formula, space group, case, functional, result, lab value
HfZr3Sb2P2, P3m1, "Br substituting for P (next to 3 Hf and 3 Zr), 1 in 8", DFT-r2SCAN, unit-cell parameter a 3.868 Å; cell length c 13.18 Å; mean dopant-site bond length (CN = 6) 2.781 Å; relative change in mean atomic volume 1.159 %, -
cinnabar-type mercury selenide, -, -, r²SCAN+rVV10, unit-cell parameter a 4.301 Å; cell length c 9.809 Å, -
CaMgPd2Si2, #164, -, DFT-r2SCAN, unit-cell parameter a 4.244 Å; cell length c 6.987 Å, -
In3Se4, #166, -, r²SCAN+D3(BJ), unit-cell parameter a 3.995 Å; cell length c 38.28 Å; density 6.217 g cm⁻³; avg. NN distance r_NN 2.724 Å; average spacing between adjacent layers 12.76 Å, "a = 3.964, c = 39.59 Å (layered rhombohedral)"